Simulation summary

We ran r²SCAN on MnGeO<sub>4</sub> (I4<sub>1</sub>md) and found that its maximum on-site magnetic moment is 2.44 μB, its μ_0M_s is 0.00 T and its ferromagnetic stabilization energy relative to the lowest competing magnetic order is -26 meV per magnetic atom.
We ran r²SCAN on MoN<sub>2</sub> (R3m) and found that its maximum on-site magnetic moment is 0.49 μB, its μ_0M_s is 0.00 T, its absolute spin polarisation at the Fermi level is 0.00 % and its ferromagnetic stabilization energy relative to the lowest competing magnetic order is -10 meV per magnetic atom.
We ran r²SCAN on Sr<sub>3</sub>Y<sub>2</sub>Si<sub>3</sub> (Pc) (remark: the magnetic order is undecided) and found that its maximum on-site magnetic moment is 0.18 μB, its μ_0M_s is 0.02 T, its absolute spin polarisation at the Fermi level is 28 % and its ferromagnetic stabilization energy relative to the lowest competing magnetic order is 0.0 meV per magnetic atom.
We ran r2SCAN+rVV10 on VSbF<sub>8</sub> (P-1) and found that its maximum on-site magnetic moment is 0.74 μB, its μ_0M_s is 0.00 T and its ferromagnetic stabilization energy relative to the lowest competing magnetic order is -7 meV per magnetic atom.
When Yb2Si2O7 (C2/m) is calculated with r²SCAN (remark: the magnetic order is undecided), the maximum on-site magnetic moment is 0.95 μB and the μ_0M_s is 0.00 T.
We ran r²SCAN on CaIrO<sub>4</sub> (Pbcn) and found that its maximum on-site magnetic moment is 0.93 μB, its μ_0M_s is 0.00 T and its ferromagnetic stabilization energy relative to the lowest competing magnetic order is -114 meV per magnetic atom.
We ran r2SCAN+U on Co<sub>2</sub>Fe<sub>6</sub>VO<sub>8</sub>(PO<sub>4</sub>)<sub>3</sub> (Pm) and found that its maximum on-site magnetic moment is 3.90 μB, its μ_0M_s is 0.06 T and its ferromagnetic stabilization energy relative to the lowest competing magnetic order is -76 meV per magnetic atom.
When ScFe<sub>6</sub>Ga<sub>6</sub> (Immm) is calculated with r²SCAN, the maximum on-site magnetic moment is 2.43 μB, the μ_0M_s is 0.84 T, the absolute spin polarisation at the Fermi level is 53 % and the ferromagnetic stabilization energy relative to the lowest competing magnetic order is 7 meV per magnetic atom.